Compound & System & Theory & Minimum nonbonded Ru(ads)···Cl(surf) distance [Å] \\
\hline
RuCp2 adsorbed on chlorinated α-Al2O3(0001), with 5.1 terminal Cl and 5.1 bridging OH per nm² & associative (non-dissociative) adsorption at 0.73 nm⁻² & r²SCAN+rVV10 & 3.99 \\